Q: What does RPBE give for scandium mononitride (ScN) in Fm-3m (tensile axis ∥ [100], all other σij = 0) (remark: past the first instability in r2SCAN)?
A: The true axial stress σt under 5% tensile strain is 11.3 GPa, the true axial stress σt under 7.5% tensile strain is 14.6 GPa, the true axial stress σt under 10% tensile strain is 16.9 GPa, the true axial stress σt under 12.5% tensile strain is 18.3 GPa, the true axial stress σt under 15% tensile strain is 19.0 GPa and the true axial stress σt under 17.5% tensile strain is 19.3 GPa.

Q: What does r²SCAN give for CdTe in F-43m (in tension along [210], other stresses relaxed)?
A: The true axial stress σt under 15% tensile strain is 4.58 GPa, the true axial stress σt under 17.5% tensile strain is 5.03 GPa, the true axial stress σt under 20% tensile strain is 5.34 GPa, the true axial stress σt under 22.5% tensile strain is 5.46 GPa, the true axial stress σt under 25% tensile strain is 5.50 GPa and the true axial stress σt under 27.5% tensile strain is 5.42 GPa.

Task: estimate the r²SCAN result for an ordered alloy with nickel at a site fraction x = 1/16 on the copper sublattice of copper (Cu) in Fm-3m (neutral Cu15Ni cell of space group Im-3m, uniaxial tension along [110], other stress components relaxed).
Answer: true axial stress σt under 1% tensile strain 1.52 GPa, true axial stress σt under 2.5% tensile strain 3.36 GPa, true axial stress σt under 5% tensile strain 5.20 GPa, true axial stress σt under 6.2% tensile strain 5.67 GPa, true axial stress σt under 7.5% tensile strain 5.80 GPa and true axial stress σt under 8.8% tensile strain 5.62 GPa

Q: What does RPBE give for Rh2Si in Pnma (Co2Si-type structure, axes b < a < c, in tension along [100], other stresses relaxed)?
A: The true axial stress σt under 15% tensile strain is 9.25 GPa, the true axial stress σt under 17.5% tensile strain is 10.6 GPa, the true axial stress σt under 18.8% tensile strain is 11.0 GPa, the true axial stress σt under 20% tensile strain is 11.1 GPa, the true axial stress σt under 21.2% tensile strain is 10.7 GPa and the true axial stress σt under 22.5% tensile strain is 10.2 GPa.